When In2Si2O7 in C2/m is calculated with TASK, the excess of the minimum direct energy gap over E_g (DFT, TASK functional) is 0.00 eV.

When BaTiOF4 in Pbcm is calculated with TASK, the excess of the minimum direct energy gap over E_g (DFT, TASK functional) is 0.00 eV.

When Sr3Al2As4 in C2/c is calculated with TASK, the excess of the minimum direct energy gap over E_g (DFT, TASK functional) is 0.00 eV.

We ran TASK on CsCu2Sc3Se6 in C2/m and found that its excess of the minimum direct energy gap over E_g (DFT, TASK functional) is 0.21 eV.